DFT results

When monoclinic ordered AlAs0.75Sb0.25 in Cm is calculated with PET-OMAD-S (machine-learned potential), the lowest zone-centre optic mode frequency (negative when imaginary) is 58.72 1/cm.
We ran optB88-vdW on monoclinic Na6Sn2Zn in C2/m and found that its ΔHf is -0.2 eV atom⁻¹.